crystal & space group & theory & mixing energy relative to CdSnAs₂ and CdSnP₂ in the P-4m2 structure [meV atom⁻¹] \\
\hline
Cd₂Sn₂AsP₃ & Fmm2 & MS-PBEl & 2.745 \\